Calculated properties

When the (100) surface of PdAg3 (space group I4/mmm) (8.2 Å film) is calculated with GGA-PBE, the surface formation energy is 0.97 J/m2.
We ran GGA-PBE on a (110) slab of RuNiGe2 (space group P4/mmm) (t_film = 4.3 Å) and found that its surface formation energy is 0.93 J/m2.